formula  symmetry  case  theory  result
MnP-type NiSi  Pnma  -  r²SCAN  first-shell Si bond distance (max.) 2.641 Å
C54 TiSi2  -  -1.2% [100] uniaxial strain  r²SCAN  first-shell Si bond distance (max.) 2.782 Å; mean ε_trans 0.155 %
Sn5Si7  Cm  at 1.5 GPa  GGA-PBEsol  first-shell Si bond distance (max.) 2.613 Å; volume strain ε_V -2.663 %
orthorhombic RuZr2Si2  Immm  -0.5% [001] uniaxial strain  r²SCAN  first-shell Si bond distance (max.) 2.417 Å; mean ε_trans 0.099 %